Simulation summary

Q: What does DFT-HSE06 give for a substitutional Y impurity at the B site in cubic boron arsenide (space group #216) (remark: this charge state isn't settled)?
A: The shortest Y–As bond length, q = +2 is 2.49 Å, the displacement of Y from the lattice site in charge state +2 is 0.93 Å, the shortest Y–As bond length, q = +1 is 2.51 Å, the displacement of Y from the lattice site in charge state +1 is 0.90 Å, the shortest Y–As bond length, q = 0 is 2.45 Å and the displacement of Y from the lattice site in charge state 0 is 1.07 Å.

Task: estimate the LAK on r2SCAN geometries result for an O atom (bonded to 3 In; 3.27 Å from the defect) at an O vacancy (charge 0; the missing O was bonded to 3 In; nearest metals In at 1.5 Å, In at 1.8 Å, In at 3.0 Å, In at 3.6 Å and In at 3.7 Å) in amorphous In2O3 (remark: such values missed their lab check; a learned potential made the glass).
Answer: ¹⁷O quadrupolar coupling constant C_Q 4.45 MHz

Task: estimate the DFT-r2SCAN result for the fluorine-on-oxygen substitutional defect in amorphous indium-gallium-zinc oxide (In:Ga:Zn molar ratio of 3:1:1) (charge -1, as a fluoride ion, with two electrons trapped near it, with F bonded to In at 2.25 Å, In at 2.30 Å, In at 2.39 Å) (remark: a learned potential made the glass; in a larger cell the conduction band may take its electrons).
Answer: highest harmonic vibrational frequency of the defect atoms (host fixed) 290 cm^-1 and Bader charge on that F atom -0.80 e

Task: estimate the HSE06 on r2SCAN+rVV10 geometries result for an unsupported 6-cation-layer HfO₂ (100) slab cleaved from the antipolar Pbca phase (bare surfaces, 2 × 1 lateral supercell, indices for lattice parameters 10.0, 5.2 and 5.0 Å) (remark: this method missed its lab check; the k-mesh can miss a band edge).
Answer: average bulk-referenced IP of the two surfaces 9.48 eV